Calculated properties

DB_As (back bonds to two Ga) near the interface between Al₂O₃ and (001)-oriented GaAs with As termination, 0.7 Å into the GaAs from interface 1, the upper As-terminated (001) face of GaAs against Al2O3, total charge 0, reaction: As-H → H in one of that atom's back bonds by RPBE (remark: one path at one site in one model; the bonds that change differ from those named; the products have a lower arrangement; not checked against measurements) -> energy of the transition state relative to the final state 0.05 eV, energy difference between final and initial states, E_f − E_i 1.65 eV
substitutional P on the Si site at the CoSi₂(111)/3C-SiC(111) coincidence interface (both sides Si-terminated), one solute atom per 1.10 nm², matched at 9:13 surface cells, rotated by 13.9°, SiC strained by 1.5% and 1.5% by DFT-r2SCAN (remark: this method missed its lab check; an idealized interface, with no sites tried inside the SiC; includes a transfer of charge that parted faces wouldn't have) -> Rice-Wang strengthening energy per solute atom (positive = strengthening, negative = embrittling), solute remaining on the SiC surface 0.24 eV, segregation-induced change in W_sep per unit area (solute staying on the SiC fracture surface) 0.03 J/m2
In-Ga-Zn oxide (amorphous, 1:2:1 metal atomic ratio), O atom (neighbours Ga at 1.83 Å (which has 4 O), In at 2.10 Å (5 O), In at 2.16 Å (5 O)), defect-free, quenched sample 7, 1 eV broadening, energy scale calibrated to ZnO's measured peak by r2SCAN with a full core hole (remark: not checked against measurements; a learned potential made the glass) -> maximum cross-section σ_max of the 1st of 3 O K-edge absorption peaks 1.15 Mb, σ_abs at O K-edge peak 2 of 3 0.82 Mb, O K-edge absorption cross section at the 3rd of 3 peaks 0.48 Mb
monoclinic (P21/c) ZrO₂ with V on 6.25% of cation sites and N on 3.12% of anion sites, stress-free, one quasi-random Zr30V2O62N2 cell by r2SCAN+rVV10 -> ECN of N 1.0, mean bond distance of N to its bonded neighbours 1.617 angstrom
the reaction CH3CH* → CH3C* + H* on Al-terminated Ni2Al3(10-11) by rev-vdW-DF2 -> C-H bond length in the transition state (breaking bond) 1.61 angstrom, ν‡ (magnitude of the imaginary frequency, fixed slab) 1040 cm-1, net adsorbate charge at the transition state from Bader analysis -2.10 e, ΔZPE‡ (forward) -0.15 eV
a free-standing (100) film of 6 cation layers cut from cubic (fluorite, Fm-3m) CeO2, with 1 HCl taken up on each face per 29 Å² cell by r2SCAN+rVV10 (remark: not checked against measurements) -> ⟨M–Cl⟩ bond length of 2-coordinated surface Cl atoms 2.84 angstrom, average Bader charge on surface Cl atoms bonded to 2 cations -0.66 e, ⟨M–O⟩ bond length of 2-coordinated surface O atoms 2.08 angstrom, average Bader charge on surface O atoms bonded to 2 cations -1.01 e, ⟨M–O⟩ bond length of 4-coordinated surface O atoms 2.40 angstrom, average Bader charge on surface O atoms bonded to 4 cations -1.21 e
ZrSiO₄ [I4₁/amd], Zr vacancy, net spin 1 μB at charge -1 and 0 μB at charge -2 by DFT-r2SCAN (remark: one charge is never the lowest (negative U)) -> offset ΔQ of the potential energy curve minima for charge states -1 and -2 1.84 amu^½ Å, largest atomic displacement between the -1 and -2 charge states 0.15 angstrom
hydroxylated m-HfO₂(-111) with 2.3 terminal and 2.3 bridging OH groups per nm², band of the Hf-O stretch of OH bonded to Hf and Ru (one mode per cell) at the reacting site after the step O-H* + Ru(EtCp)(dmpd) → O-Ru(EtCp)* + Hdmpd (dmpd = 2,4-dimethylpentadienyl), 1.3 nm² cell by DFT-PBEsol (remark: not checked against measurements; the product may have lower forms) -> IR band intensity per simulation cell (electric field along the surface normal) 0.4 km/mol
α-Al2O3 [R-3c], Y on Al's site next to Zn on Al's site, charge 0, spin 1/2, about C1 symmetry, nucleus: O with 3 Al at 1.87 to 1.98 Å, with the most spin by DD-PBE0 on HSE06 geometries -> isotropic ¹⁷O hyperfine constant A_iso -56.6 MHz, axial component of the ¹⁷O hyperfine tensor, (A∥ − A_iso)/2 -115 MHz, ¹⁷O C_Q -12.1 MHz, atomic spin population (Voronoi partitioning) 0.721 electrons
bare Ta(110), C atom (in C5H12AlO; bonded to 3 H and C) of reacted AlMe2(OiPr) (split into C5H12AlO (on Ta) and H (on Ta)), coverage 0.81 per nm² by RPBE ΔSCF on r2SCAN+rVV10 geometries (remark: not checked against measurements; other products may be lower) -> core-level C 1s binding-energy shift (relative to C bonded to 3 H and C in gaseous AlMe2(OiPr), after adding the adsorbate-free surface's work function) -0.36 eV
Co interstitial in a-SrTiO₃, Fermi level at mid-gap by r2SCAN+rVV10 on r2SCAN geometries (remark: not checked against measurements; a learned potential made the glass) -> ground-state charge state 2 e
HfSSe/SnS₂ heterobilayer (top/bottom) in AbC/CaB stacking, upper layer Se-Hf-S bottom to top, sites lettered from the bottom, anions in capitals, strained to a common lattice by optB86b-vdW (remark: not checked against measurements) -> electrostatic potential of the top vacuum region relative to the bottom one -65.7 mV
the aqueous cleavage of the Ge-Si bond of GeH(SiH3)(OH)-SiH3 (a cluster model of SiGe) by acid hydrolysis with H3O⁺, 3 further explicit waters, etchant at 1 mol/L, direct path with no adduct by LC-ωPBE-D3(BJ)/SMD//B3LYP-D4 (remark: this method missed its lab check; a structure keeps a stray imaginary mode; probably too high, as the hydronium must stay beside the bond; ωB97M-V's barriers for Ge and SiGe are far above those from measured etch rates) -> overall free-energy barrier ΔG‡ (25 °C, largest climb from the reactants or any earlier minimum) 194.6 kJ/mol, lg(k/s⁻¹) per bond from Eyring theory at 25 °C and c(etchant) = 1 mol/L -21.3
amorphous WO3, one He atom by r2SCAN+rVV10 (remark: not checked against measurements; a learned potential made the glass; its cells are open ones, with large voids; in some cells counted from a lower form of the glass) -> median over 3 cells of the minimum solution energy (relative to the free gas, negative if bound) -0.02 eV, solution energy E_sol including ZPE at the lowest-energy site (vs. the free gas, negative = bound, median of 3 cells) -0.01 eV
polar Pca2₁ phase of HfO₂ with 12.5 cat.% Sc and compensating vacancies on 3.12% of O sites, (001) film at 0% biaxial strain, one quasi-random Hf28Sc4O62 cell, uniform polarization reversal with oxygen crossing the cation planes, through Pbcm by r2SCAN+rVV10 (remark: this method missed its lab check; real films switch at far lower fields) -> ideal coercive field from the steepest point of the switching energy profile, forward 16.9 MV/cm, intrinsic E_c from the steepest slope of the path (backward) 16.3 MV/cm
cation-codoped polar orthorhombic HfO₂ containing Sc (12.5% of cation sites) and Mo (6.25% of cation sites), stress-free, one quasi-random Hf26Sc4Mo2O64 cell, uniform polarization reversal with oxygen crossing the cation planes, through Pbcm by DFT-PBEsol (remark: the same calculation in r2SCAN+rVV10 missed its lab check; real films switch at far lower fields) -> ideal coercive field from the steepest point of the switching energy profile, forward 18.8 MV/cm, intrinsic E_c from the steepest slope of the path (backward) 18.6 MV/cm